According to DD-PBE0 on HSE06 geometries, Be on the Al site (Be_Al) in wurtzite aluminium nitride (P6_3mc) (charge 0, spin 1/2, about C3v symmetry, nucleus: Al with 4 N at 1.87 to 1.90 Å, 1.89 Å from the atom with the most spin, mean of 3 alike) has an e²qQ/h of ²⁷Al of 4.95 MHz and a spin-up minus spin-down electron count in the atom's Voronoi cell of -0.002 electrons. At the r2SCAN on HSE06 geometries level, the Y-Zn pair (Y_Al–Zn_Al) in α-aluminium oxide (charge +2, spin 3/2, about C1 symmetry, nucleus: Al with 6 O at 1.83 to 2.00 Å, 1.91 Å from the atom with the most spin) (remark: the ground state is unsure) shows an e²qQ/h of ²⁷Al of -2.78 MHz and a spin-up minus spin-down electron count in the atom's Voronoi cell of -0.007 electrons.